crystal & symmetry & case & theory & remark & result \\
\hline
ScSi & No. 62 & - & r2SCAN & - & shear modulus 80 GPa; Young's modulus 193 GPa \\
Ag$_2$CdO$_4$ & No. 141 & - & r2SCANh & - & theoretical minimum vertical gap between the valence and conduction bands 1.97 eV; mass density 6.50 g/cm^3; energy relative to the most stable decomposition products 146 meV per atom \\
Nb$_3$Pd & No. 65 & (112) surface & r2SCAN & - & E$_{vac}$ − E$_F$ 4.47 eV \\
NiHf$_2$N$_2$ & No. 139 & - & the bands' velocities (r2SCAN, with PBEsol's spin-orbit correction) & - & ħω_p (r2SCAN, incl. any SOC correction) 4.93 eV \\
Mg$_2$ZnAs$_2$ & No. 156 & bands: hse06, direction: fastest, kelvin: 300, field: 100, length: 50, mass: 0.08 & ensemble Monte Carlo (on r2SCAN's valleys corrected by HSE06, with an input set by hand) & with an input chosen by hand, with couplings borrowed from higher states & peak drift velocity v$_p$ of electrons 1.90 10⁷ cm/s; field strength at which the electron drift velocity rises to 90% of its maximum 19 kV/cm; electron peak-velocity field 26 kV/cm; (v$_{peak}$ − v$_d$(2E_peak))/v$_{peak}$ for electrons 26 %; electron ⟨v⟩ over the first 50 nm travelled at F = 100 kV/cm 4.03 10⁷ cm/s; MC-simulated electron mobility μ$_n$ along the applied field 1200 cm²/Vs \\
NpRu$_2$Si$_2$ & No. 139 & - & r2SCAN & - & mass density 9.78 g/cm^3; energy relative to the most stable decomposition products -154 meV per atom; cohesion energy 6.12 eV/atom; D(E$_F$) 0.50 per eV per atom \\
NiAu$_2$GeO$_4$ & No. 10 & - & r2SCAN+U & - & maximum local magnetic moment 1.68 μ_B; magnetization 0.00 T; energetic preference for ferromagnetism over the lowest-lying alternative ordering -5 meV per magnetic atom \\
Ag2AlBS4 & I-4 & - & r2SCAN & - & r2SCAN phonon thermal conductivity in the a direction at 300 K from Boltzmann transport theory 1.28 W m-1 K-1; component of the lattice thermal conductivity tensor along b at 300 K (DFT-r2SCAN, BTE) 1.28 W m-1 K-1; κ$_L$,c(300 K) from DFT (r2SCAN) + phonon BTE 1.16 W m-1 K-1; mean free path above which phonons carry half of the heat at 300 K (Boltzmann transport, r²SCAN) 5.2 nm; direction-averaged phonon thermal conductivity of the isotopically pure crystal at 300 K from the Boltzmann transport equation with r2SCAN 1.25 W m-1 K-1; four-phonon scattering fraction for heat-carrying modes at 300 K from the Boltzmann transport equation with r2SCAN 28.4 % \\
Ba$_5$Bi$_3$O & No. 69 & temperature: 300 & r2SCAN & - & κ$_L$,c(300 K) from DFT (r2SCAN) + phonon BTE 0.52 W m-1 K-1 \\
HfSnO4 & Cmmm & - & DD-r2SCANH with spin-orbit coupling & - & theoretical VBM–CBM gap 5.21 eV \\
Lu$_2$V$_2$O$_7$ & No. 12 & - & r2SCAN & - & mass density 6.13 g/cm^3; energy relative to the most stable decomposition products 50 meV per atom; cohesion energy 6.62 eV/atom \\
ordered Mg$_{0.75}$Zn$_{0.25}$Se & No. 215 & - & HSE06 & - & theoretical minimum vertical gap between the valence and conduction bands 3.25 eV; theoretical band gap with SOC 3.11 eV \\